DFT results

Crystal; System; Theory; Result
bare monoclinic ZrO2(-111); top Zr atom (originally bonded to 6 O) carrying 1 acac (the surface has 1 H on its O atoms), 1.33 nm² cell; r²SCAN+rVV10; "atoms-in-molecules (AIM) Bader charge of Zr 2.74 e; Σq_Bader over the ligands -0.73 e; outward displacement of the Zr atom 0.15 angstrom; shortest zirconium–surface bond length 2.15 angstrom; number of bonds still linking the Zr atom to the surface 6"
CdI2-type hafnium(IV) sulfide; Zr_Hf defect; r²SCAN+rVV10; Bader charge of the Zr atom in charge state 0 2.20 e